First-principles data

Within HSE06, a tetragonal AgBaGaMg2(100) slab (I4mm) (9.3 Å film) (remark: doubtful: it includes the strain energy of another functional's geometry) is found to have a surface energy σ of 0.73 J/m².
a tetragonal AgAlCd2Se4(100) slab (I-42m) (12.0 Å film) was studied in r2SCAN, where its surface energy σ equals 0.58 J/m².
The (010) surface of MgBe2Te3 (Cc) (18.9 Å film) was studied in HISS (remark: doubtful: it includes the strain energy of another functional's geometry), where its surface energy σ equals 0.41 J/m².
Within PBEsol, a trigonal AgMg6Pt2(10-10) slab (P-3m1) (8.0 Å film) is found to have a surface energy σ of 1.12 J/m².
a rhombohedral CoGa4LaRh2(11-20) slab (R-3m) (8.3 Å film) was studied in r2SCAN, where its surface energy σ equals 1.41 J/m².
Within HSE06, a monoclinic AsCs2Tl(010) slab (P21/m) (7.5 Å film) is found to have a surface energy σ of 0.17 J/m².
an orthorhombic CaCuMg(100) slab (Pbcm) (5.7 Å film) was studied in PBEsol, where its surface energy σ equals 0.70 J/m².
Within WC, a tetragonal Fe5NbV4(110) slab (P4/mmm) (5.9 Å film) (remark: doubtful: it includes the strain energy of another functional's geometry) is found to have a surface energy σ of 2.93 J/m².
Within HISS, a monoclinic Mo5V2(001) slab (C2/m) (13.6 Å film) (remark: doubtful: it includes the strain energy of another functional's geometry) is found to have a surface energy σ of 3.74 J/m².
Within PET-OMat-S+D3(BJ) (machine-learned potential), a tetragonal BH4Na(110) slab (P42/nmc) (9.0 Å film) is found to have a surface energy σ of 0.23 J/m².
Within r2SCAN, the (110) surface of V4Ru3Co (P4/mmm) (8.4 Å film) (remark: doubtful) is found to have a surface energy σ of 2.62 J/m².
a hexagonal Mn5Rh(10-10) slab (P-62m) (3.8 Å film) was studied in PBEsol (remark: doubtful: the cells may differ in a second way, such as a distortion that only some of them made, so their differences needn't come from the stated change), where its surface energy σ equals 2.91 J/m².
The (110) surface of MnFe2Ni2 (P4/mmm) (6.9 Å film) was studied in HSE06 (remark: doubtful: it includes the strain energy of another functional's geometry), where its surface energy σ equals 1.71 J/m².
Within r2SCAN+SOC, a cubic Al2CuRu(110) slab (Fm-3m) (4.2 Å film) (remark: doubtful: it includes the strain energy of another functional's geometry) is found to have a surface energy σ of 1.68 J/m².
a tetragonal GaSb(001) slab (P42/mnm) (8.7 Å film) was studied in LDA (remark: doubtful: it includes the strain energy of another functional's geometry), where its surface energy σ equals 0.54 J/m².
Within r2SCAN+SOC, a tetragonal Pt5TiV4(110) slab (P4/mmm) (7.6 Å film) (remark: doubtful: it includes the strain energy of another functional's geometry) is found to have a surface energy σ of 2.74 J/m².
Within HSEsol, a tetragonal Ga2MoTi3(110) slab (P4/mmm) (6.8 Å film) (remark: doubtful: it includes the strain energy of another functional's geometry) is found to have a surface energy σ of 2.26 J/m².
a monoclinic Au5Cu4Ga2(100) slab (C2/m) (4.3 Å film) was studied in PET-OMat-S (machine-learned potential), where its surface energy σ equals 1.04 J/m².
Within PET-OMat-S (machine-learned potential), a rhombohedral CuK5Sb2(10-10) slab (R-3m) (8.5 Å film) is found to have a surface energy σ of 0.28 J/m².
a hexagonal Pd6SnTe2(10-10) slab (P-62m) (6.4 Å film) was studied in SevenNet-l3i5 (machine-learned potential), where its surface energy σ equals 0.64 J/m².
Within r2SCAN, a rhombohedral F6FrRu(11-20) slab (R-3m) (12.2 Å film) is found to have a surface energy σ of 0.09 J/m².
a rhombohedral Mg2Pb3S3Se2(11-20) slab (R-3m) (4.0 Å film) was studied in AM05 (remark: doubtful: it includes the strain energy of another functional's geometry), where its surface energy σ equals 0.27 J/m².
Within PET-OMat-S (machine-learned potential), the (101) surface of NiAuSn4 (P4/mmm) (14.9 Å film) is found to have a surface energy σ of 0.35 J/m².
Within PET-OMat-S (machine-learned potential), a tetragonal MnRuScSi2(100) slab (I-4m2) (7.7 Å film) is found to have a surface energy σ of 2.05 J/m².
an orthorhombic OZr2(001) slab (Pnnm) (9.6 Å film) was studied in r2SCAN+D3(BJ)-ATM, where its surface energy σ equals 2.05 J/m².
a rhombohedral CuNiYZn(11-20) slab (R3m) (6.2 Å film) was studied in HSE06 (remark: doubtful: it includes the strain energy of another functional's geometry), where its surface energy σ equals 1.31 J/m².
The (100) surface of Be2SnGeP4 (I-4) (7.9 Å film) was studied in vdW-DF2 (remark: doubtful: it includes the strain energy of another functional's geometry), where its surface energy σ equals 0.89 J/m².
a monoclinic Cu2InPd8(100) slab (C2/m) (6.6 Å film) was studied in SOGGA (remark: doubtful: it includes the strain energy of another functional's geometry), where its surface energy σ equals 2.01 J/m².
Within MS-PBEl, the (110) surface of BaYAg2 (P4/mmm) (10.6 Å film) (remark: doubtful: it includes the strain energy of another functional's geometry) is found to have a surface energy σ of 0.60 J/m².
Within PBEsol, the (110) surface of Co2ZnGe (P4/mmm) (10.0 Å film) is found to have a surface energy σ of 1.53 J/m².
Within r2SCAN, the (100) surface of TaW2Mo8 (C2/m) (11.2 Å film) is found to have a surface energy σ of 3.72 J/m².
Within PBEsol, the (100) surface of Hf2RuSi2 (P4/mbm) (9.4 Å film) is found to have a surface energy σ of 2.52 J/m².